Computed values

| Crystal | Case | Functional | Remark | Result |
|---|---|---|---|---|
| dissociation of adsorbed SiHCl$_{2}$ into SiCl$_{2}$* and H* on Si-terminated C54 TiSi$_{2}$(111) | - | optB88-vdW//rev-vdW-DF2 | the same calculation in rev-vdW-DF2 missed its lab check | E$_{TS}$ − E$_{IS}$, with the adsorbed reactant as initial state 0.36 eV |
| amorphous In-Ga oxide (In:Ga = 3:1) | O atom (bonded to 4 In at 2.08 to 2.23 Å), defect-free, quenched sample 3 | r2SCAN with semicore states | such values missed their lab check; a learned potential made the glass | nuclear quadrupole coupling constant C_Q of ¹⁷O -2.30 MHz |
| thermal ALD of Mo on Mo(110) from Mo(C6H6)(CO)3, then O2, then H2 | doses: 10 Pa for 2 s then 100 Pa for 10 s then 100 Pa for 10 s, with 5 s purges | a mean-field microkinetic model on optB88-vdW//rev-vdW-DF2 (worse than guessing on published processes) | this model missed its lab check; the model has no sink for the precursor's carbon, so any that stays limits growth; saturation is unsure, as dense layers rebuild the surface; self-limited growth; the precursor alone deposits more if its residues can form a compound; growth that counts as self-limited may still rise with the dose | net Mo loading per cycle at T = 400 °C 30 atoms/nm² |
| gas-phase reaction TeMe(nPr) → TeMe + nPr | - | a collision-limit estimate on PBE0-D3(BJ) | not checked against measurements; spin-orbit coupling is treated only roughly | log10 of an upper bound on the high-pressure rate constant in s⁻¹ at 200 °C -4.2; log10 of an upper bound on the high-pressure rate constant in s⁻¹ at 300 °C -0.2; log10 of an upper bound on the high-pressure rate constant in s⁻¹ at 400 °C 2.6 |
| gas-phase ion-pair formation e⁻ + InCl2(NEt2) → InCl2⁻ + NEt2⁺ (rearranged) + e⁻ | - | B2GP-PLYP-D3(BJ)//ωB97X-D3(BJ) | not checked against measurements | reaction threshold energy from thermochemistry at 0 K 4.16 eV |
| the gas-phase ligand exchange MoI4 + AlCl3 → MoClI3 + AlCl2I | - | collision-limit rate theory on CCSD(T)//ωB97X-D3(BJ) | not checked against measurements; no saddle was found, and the real rate may be far lower | log10 of the upper-bound bimolecular rate constant in cm³/(molecule·s) at 100 °C (high-pressure limit) -12.3; log10 of the upper-bound bimolecular rate constant in cm³/(molecule·s) at 200 °C (high-pressure limit) -11.4; log10 of the upper-bound bimolecular rate constant in cm³/(molecule·s) at 300 °C (high-pressure limit) -10.8; log10 of the upper-bound bimolecular rate constant in cm³/(molecule·s) at 400 °C (high-pressure limit) -10.4 |
| gaseous Nb(NH2)⁻ | quartet, anion of: amidoniobium | ωB97X-D3(BJ) | - | net Hirshfeld charge on the Nb atom -0.67 e; Hirshfeld charge on the NH2 ligand -0.33 e; Hirshfeld atomic spin population of niobium 2.94; Hirshfeld spin population of the amido group 0.06 |
| amorphous In-Ga-Zn-O (In:Ga:Zn = 1:3:2) | O atom (bonded to 1 Ga and 2 Zn at 1.83 to 1.96 Å), sample 2, generated by quenching, no defect introduced | HSE06 on r2SCAN geometries | such values missed their lab check; a learned potential made the glass | nuclear quadrupole coupling constant C_Q of ¹⁷O 5.23 MHz |
| vacuum-separated Hf$_{0.5}$Zr$_{0.5}$O$_{2}$ (001) slab containing 4 cation layers and constructed from the monoclinic structure (space group P21/c) | alternating Hf/Zr layers, coverage of 2 H$_{2}$O per 27 Å² surface cell on each side | r2SCAN+rVV10 | not checked against measurements; sensitive to the arrangement of H; the k-mesh can miss a band edge | χ (from bulk CBM, face with higher E$_{vac}$) 2.10 eV; EA (bulk band edge, lower-vacuum-level surface) 1.92 eV |
| gas-phase reaction TeF2 + H2O → TeF(OH) + HF | - | CCSD(T)//PBE0-D3(BJ) | not checked against measurements; the barrier from the reactants' complex may be much higher | enthalpy of activation at 298 K (one step, relative to separated reactants) 22.6 kJ/mol |
| non-crystalline Al$_{2}$O$_{3}$ with 7.2 surface OH groups per square nanometer | MoF6 adsorbed on a full inhibitor layer of bis(dimethylamino)dimethylsilane (bound by SiMe2(NMe2)2 + H* → SiC4H12N* + C2H7N; 1.8 per nm²), less one molecule per cell,, at a gas pressure of 10 Pa, in a 1.11 nm² simulation cell | transition-state theory on HSE06-D3(BJ)//r2SCAN+rVV10 | not checked against measurements; one patch of a glass that a learned potential made; the slab has a lower form; with estimated vibrations | log10 of the equilibrium site occupancy (fraction of sites) by the intact molecule at 400 °C, neglecting reactions -6.2 |
| adsorbed CH$_{3}$C(C)CH on Al/Ni-terminated NiAl(110) | - | optB88-vdW//rev-vdW-DF2 | the same calculation in rev-vdW-DF2 missed its lab check | reaction energy of formation from gaseous CH$_{4}$ and gaseous H$_{2}$ 4.78 eV |